formula; space group; system; method; remark; result
SbNiF₆; R3̄, #148; -; WC; doubtful: it relaxed to a cell whose proportions differ from the given one's by over 8%; average volume per atom 15.9 Å³ per atom
Zr₁₂In₂BiAs; Fm3̄, #202; -; PET-MAD-S 1.6 (machine-learned potential); without LO-TO splitting; highest-frequency Γ mode without LO–TO splitting 206 cm^-1
Mo2CrRuN4; P3m1; P3m1 order with 4% unlike pairs; DFT-r2SCAN; -; "density 8.682 g/cc; average nearest-neighbor distance 2.073 angstrom; lattice parameter along the a axis 2.833 angstrom; cell parameter along the c axis 22.07 angstrom"
SrMg₂Ag₄; I4/mmm, #139; uniaxial [110] strain of +2%; DFT-r2SCAN; -; "lattice parameter along the a axis 7.273 angstrom; cell parameter along the c axis 5.675 angstrom; density 6.283 g/cc; average nearest-neighbor distance 2.862 angstrom; minimum distance from Ag to its nearest neighbors 2.807 angstrom; longest Ag–X distance (X = first-shell neighbor) 3.491 angstrom"
Ti4VC2N3; R3m; -; AM05; -; formation energy per atom -1.33 eV atom⁻¹
ordered Ge₀.₈₇₅Si₀.₁₂₅; P4̄m2, #115; uniaxial [100] strain of +1%; DFT (LDA); -; "total energy per atom referenced to zero strain 0.899 meV atom⁻¹; σ (uniaxial, tension positive) 1.295 GPa"
In5As3S3; Pmm2; -; PET-OMAD-S (machine-learned potential); -; average volume per atom 28.3 Å³ per atom
InAlWSe₆; P3̄1c, #163; -; DFT-PBEsol; -; electronic density of states near the Fermi level (within about 0.4 eV) 0.472 states/eV per atom